Task: estimate the DFT (PBEsol) result for Li2TaOsSe6 (R3).
Answer: volumetric mass density 7.243 g/cc, mean nearest-neighbour distance 2.484 Å, a 6.453 Å, lattice parameter c 16.38 Å and avg. NN distance at the Se site (3 neighbors) 2.507 Å